DFT results

With HSE06, we obtain for Zn substituting for Ga (next to 6 Ga, 6 Pd and 1 Pt) in PtPd3Ga4 (R3) (1 in 16) (remark: doubtful: the k-mesh, or the interpolation on it, may be too coarse) a density of electronic states g(E) within roughly 0.4 eV on either side of the Fermi level of 0.270 states/eV per atom. Calculations on IrRhCo10Ni2 (#6) with r2SCAN yield a density of electronic states g(E) within roughly 0.4 eV on either side of the Fermi level of 0.922 states/eV per atom, a spin polarization P close to the Fermi level of -64.33 % and a largest atomic spin magnetic moment of 1.983 μ_B.